Computed values

Q: What does RPBE//r²SCAN+rVV10 give for the reaction Sc(HCOO)2* + F* → Sc vacancy + ScF(HCOO)2(g) at a top Sc atom (originally bonded to 6 F) on sixfold-coordinated site on ScF3(100) (1.62 nm^2 surface supercell) (remark: not checked against measurements; includes a rearrangement of the surface; the vacancy's form may be peculiar to r2SCAN+rVV10)?
A: The energy change on desorption of the etch product is 3.71 eV.